When Hf4IrAs (P4/mcc) is calculated with DFT (r2SCAN), the colour CIELAB (L*) is 75, the colour CIELAB (a*) is 4, the colour CIELAB (b*) is 1 and the colour CIELAB (C*) is 4.
When Y2Pd2Cu (C2/m, #12) is calculated with DFT (r2SCAN), the colour CIELAB (L*) is 76, the colour CIELAB (a*) is 1, the colour CIELAB (b*) is 5 and the colour CIELAB (C*) is 5.
We ran DFT (r2SCAN) on Mg2Ag3Sn (P2/m, #10) and found that its colour CIELAB (L*) is 89, its colour CIELAB (a*) is 0.00, its colour CIELAB (b*) is -1 and its colour CIELAB (C*) is 1.
We ran DFT (r2SCAN) on KBaAu2H6 (C2/c, #15) and found that its colour CIELAB (L*) is 44, its colour CIELAB (a*) is 2, its colour CIELAB (b*) is -15 and its colour CIELAB (C*) is 15.
We ran DFT (r2SCAN) on Ba2RhAuGa (P4/nmm, #129) and found that its colour CIELAB (L*) is 76, its colour CIELAB (a*) is 0.00, its colour CIELAB (b*) is 12 and its colour CIELAB (C*) is 12.
When BaCu2Ag (R-3m, #166) is calculated with DFT (r2SCAN), the colour CIELAB (L*) is 77, the colour CIELAB (a*) is 7, the colour CIELAB (b*) is 1 and the colour CIELAB (C*) is 7.
We ran DFT (r2SCAN) on Sr2In17 (R-3m) and found that its colour CIELAB (L*) is 92, its colour CIELAB (a*) is 0.00, its colour CIELAB (b*) is 2 and its colour CIELAB (C*) is 2.
When Y2NbRu3 (Cmmm, #65) is calculated with DFT (r2SCAN), the colour CIELAB (L*) is 77, the colour CIELAB (a*) is 0.00, the colour CIELAB (b*) is 1 and the colour CIELAB (C*) is 1.
When Ti2MnAl (P4/mmm, #123) is calculated with DFT (r2SCAN), the colour CIELAB (L*) is 81, the colour CIELAB (a*) is -1, the colour CIELAB (b*) is -3 and the colour CIELAB (C*) is 3.
We ran DFT (r2SCAN) on Fe3Zn (Cmmm, #65) and found that its colour CIELAB (L*) is 81, its colour CIELAB (a*) is 0.00, its colour CIELAB (b*) is 7 and its colour CIELAB (C*) is 7.
We ran r2SCAN+rVV10 on La3As2Te (Immm, #71) and found that its colour CIELAB (L*) is 63, its colour CIELAB (a*) is 0.00, its colour CIELAB (b*) is 1 and its colour CIELAB (C*) is 1.
When Sc4RhAg (F-43m, #216) is calculated with DFT (r2SCAN), the colour CIELAB (L*) is 81, the colour CIELAB (a*) is -4, the colour CIELAB (b*) is 7 and the colour CIELAB (C*) is 8.